compound, space group, functional, result
CsPaO3, Cmmm, r²SCAN+rVV10, energy above competing phases 29 meV/atom
cubic Au2ZrGa, Fm-3m, r²SCAN, energy above competing phases 95 meV/atom; states at Fermi level 0.30 per eV per atom
rhombohedral LiAl(CO3)2, R-3, r²SCAN, energy above competing phases -48 meV/atom
Ca2IrGaC6, P-6m2, r²SCAN, energy above competing phases -28 meV/atom
monoclinic Nb3NiSi3, C2/m, r²SCAN, energy above competing phases 34 meV/atom; states at Fermi level 0.26 per eV per atom
monoclinic Rb4CuCl5, C2/m, r²SCAN+rVV10, energy above competing phases 62 meV/atom
BeInF5, Pnma, r²SCAN+rVV10, energy above competing phases 22 meV/atom
scheelite-type PbThV2O8, I-4, r²SCAN, energy above competing phases 8 meV/atom
orthorhombic Zr2ON2, Iba2, r²SCAN, energy above competing phases -20 meV/atom; cohesive energy 7.17 eV/atom
cubic Sc3ZnO, Pm-3m, r²SCAN, energy above competing phases -53 meV/atom; states at Fermi level 0.42 per eV per atom
cubic Co2TaSn, Fm-3m, r²SCAN, energy above competing phases 88 meV/atom; states at Fermi level 0.25 per eV per atom
LaRhSi2As, I4mm, r²SCAN, energy above competing phases 187 meV/atom; states at Fermi level 0.29 per eV per atom
TcMn3Sb2, P-4m2, r²SCAN, energy above competing phases -1 meV/atom; states at Fermi level 0.60 per eV per atom
trigonal NaBaAl4O6N, P31c, r²SCAN, energy above competing phases 9 meV/atom
monoclinic NaNbB2O6, P2_1, r²SCAN, energy above competing phases 30 meV/atom
rhombohedral Sc2CBr2, R-3m, optB86b-vdW, energy above competing phases 143 meV/atom